Computed values

r2SCAN gives Bi₆La₄Rh₇ (#229) a Bi 6s PDOS per atom integrated over occupied states of 1.6, a bismuth 6s band centre (filled states only, Fermi level at zero) of -11.54 eV, a Bi 6p PDOS per atom integrated over occupied states of 3.2 and a bismuth 6p band centre (filled states only, Fermi level at zero) of -3.46 eV.
r2SCAN predicts that Al₃Pd₃Y₂Zr (#38) has an Y 4d PDOS per atom integrated over occupied states of 2.1, an yttrium 4d band centre (filled states only, Fermi level at zero) of -2.31 eV, a Zr 4d PDOS per atom integrated over occupied states of 2.9, a zirconium 4d band centre (filled states only, Fermi level at zero) of -2.21 eV, a Pd 4d PDOS per atom integrated over occupied states of 9.2 and a palladium 4d band centre (filled states only, Fermi level at zero) of -3.83 eV.